1. ordered Sn₀.₅Si₀.₅O₂ [C2], under biaxial strain of +3% in the (100) plane: DFT-PBE (remark: doubtful) hole effective mass mh* harmonically averaged over directions 1.706 m_0